Calculated properties

Q: What does PBEsol (partly with r2SCAN force constants) + T-matrix and Boltzmann transport give for aluminum substituting for carbon (AlC) in 4H-SiC (space group P6$_3$mc, hexagonal) (4H polytype, C(h) site, q = -1, no phonon-carrier scattering, defect concentration 1×10²⁰ cm⁻³) (remark: the same calculation in r2SCAN missed its lab check on dopants that give free carriers; from a small supercell, whose images affect the defect strongly)?
A: The avg. phonon-defect scattering rate (ΔM only, f = 2 THz) is 0.024 ns⁻¹, the avg. phonon-defect scattering rate (ΔM only, f = 3 THz) is 0.13 ns⁻¹, the avg. phonon-defect scattering rate (ΔM only, f = 4 THz) is 0.45 ns⁻¹, the avg. phonon-defect scattering rate (ΔM only, f = 6 THz) is 3.3 ns⁻¹, the avg. phonon-defect scattering rate (ΔM only, f = 8 THz) is 18 ns⁻¹ and the avg. phonon-defect scattering rate (ΔM only, f = 12 THz) is 9.8 ns⁻¹.